DFT results

Q: What does DFT-r2SCAN give for Mg$_{3}$In (No. 194)?
A: The resistivity ρ at 300 K is 9.7 uOhm cm.

Task: estimate the DFT-HSE06 result for CaZn$_{2}$WO$_{6}$ (No. 146).
Answer: calculated smallest direct gap 4.571 eV